Calculated properties

Calculations on hexagonal GeSe (germanium monoselenide) [P6₃mc, No. 186] with DFT-HSE06 (remark: doubtful: it includes the strain energy of another functional's geometry) yield an enthalpy of formation of -0.04 eV atom⁻¹. Experiment gives GeSe (Pnma) a formation enthalpy of -50.3 kJ/mol (298.15 K).